Computed values

With vdW-DF3-opt2, we obtain for 3R-niobium disulfide a D(E) averaged from about 0.2 eV below to about 0.2 eV above EF of 0.936 states/eV per atom and a ⟨vF⟩ of 2.277 10⁵ m/s. With HSE06, we obtain for CaY2Zn2Au [I4mm] a cell volume per atom of 23.8 Å³ per atom. With PBEsol, we obtain for Ga2AlB2Sb5 [R3m] a K0 of 64 GPa. With PET-OMat-S (machine-learned potential), we obtain for Pt4AlGa3Ge4 [P-43m] a K0 of 113 GPa. Calculations on Nb2Se5 [C2/m] with PBEsol yield a lowest zone-center optical phonon frequency (negative if imaginary) of -54.12 cm-1. Calculations on BaLaPt4 [F-43m] (using the CaLaPt4 cell parameters) with WC yield a D(E) averaged from about 0.2 eV below to about 0.2 eV above EF of 0.634 states/eV per atom. With HSE06, we obtain for lonsdaleite silicon (under biaxial strain of -2% in the (11-20) plane) a lowest zone-center optical phonon frequency (negative if imaginary) of 93.77 cm-1. Calculations on L10 PtPd with LDA yield a D(E) averaged from about 0.2 eV below to about 0.2 eV above EF of 1.796 states/eV per atom and a ⟨vF⟩ of 3.439 10⁵ m/s. With PET-MAD-S 1.6 (machine-learned potential), we obtain for Mg2Cu6C [Fm-3m] a modulus of rigidity (Hill average) of 22.56 GPa, a Young's modulus (Voigt–Reuss–Hill average) of 63.63 GPa, an elastic constant C11 of 150.9 GPa, an elastic constant C12 of 102.3 GPa, an elastic constant C44 of 21.47 GPa and a polycrystalline Poisson's ratio ν (Hill average) of 0.410. Calculations on LiSnAs [R-3m] with PBEsol yield a lowest zone-center optical phonon frequency (negative if imaginary) of 61.29 cm-1. Calculations on V2RhC [R-3m] with PET-OMat-S (machine-learned potential) yield a formation enthalpy of -0.50 eV atom⁻¹. With PET-MAD-S 1.6 (machine-learned potential), we obtain for lithium nitride (Li3N) [Pm-3m] (uniaxial strain ε = +1% along [001]) an E_strain of 0.508 meV per atom and a uniaxial stress σ (positive in tension) of 1.104 GPa. Calculations on GaAl4As4Sb [Imm2] with LDA yield a direction-averaged hole mass mh (harmonic mean) of 0.188 mₑ. With EAM (force field), we obtain for L12 AgCu3 [Pm-3m] (remark: without LO-TO splitting) a highest phonon wavenumber at q = 0 (without LO–TO splitting) of 226 cm-1. Calculations on Ga4P3Sb [Amm2] (using the In4P3Sb cell parameters) with WC yield a calculated bandgap energy of 0.00 eV. Calculations on Cu2Al2S3O [Pm] with PBEsol (remark: doubtful: the cell and its end members may not have kept one structure) yield a CuAlO2–CuAlS2 mixing energy (R-3m endmembers as reference) of 87.76 meV per atom. Calculations on PtPbBiO6 [P312] (under biaxial strain of +2.4% in the (0001) plane) with LDA yield a calculated bandgap energy of 0.00 eV. Calculations on Tl2SnMg2Te4 [C2/m] with PBEsol yield a formation enthalpy of -0.48 eV atom⁻¹. Calculations on Pd3TeSe5 [P3m1] with r2SCAN yield a D(E) averaged from about 0.2 eV below to about 0.2 eV above EF of 0.424 states/eV per atom. Calculations on TiVC2 [R-3m] with HSE06 yield a lowest zone-center optical phonon frequency (negative if imaginary) of 228.9 cm-1. Calculations on HgZn3SeTe3 [Pmm2] with SevenNet-l3i5 (machine-learned potential) (remark: without LO-TO splitting) yield a highest phonon wavenumber at q = 0 (without LO–TO splitting) of 183 cm-1. Calculations on HfCrSi2C4 [P3m1] with MS-PBEl yield a magnetic moment of 0.25 μ_B/atom. With EAM (force field), we obtain for TaTiW8 [P-1] a lowest zone-center optical phonon frequency (negative if imaginary) of 108.0 cm-1. With PBEsol, we obtain for La6Sb2AsTe3 [C2/m] a formation enthalpy of -1.50 eV atom⁻¹.